We ran optB86b-vdW on r2SCAN geometries on an interstitial iron atom (Feᵢ) in C₂SiTi₃ in P6₃/mmc, hexagonal and found that its Fe site moment, m(Fe) is 0 Bohr magnetons.